{"formula": "Mo2SeS3", "sg": "P3m1", "xc": "r²SCAN+rVV10", "dE_g/dP [meV/GPa]": -32.1, "calculated volume deformation potential of the band gap a_V [eV]": 1.30, "calculated volume deformation potential of the minimum direct band gap [eV]": -1.21, "bulk modulus of elasticity [GPa]": 40.5}
{"formula": "Cl₆Na₂SbTl", "sg": "R3", "xc": "r²SCAN+rVV10", "dE_g/dP [meV/GPa]": 67.8, "calculated volume deformation potential of the band gap a_V [eV]": -1.37, "calculated volume deformation potential of the minimum direct band gap [eV]": -1.56, "bulk modulus of elasticity [GPa]": 20.1}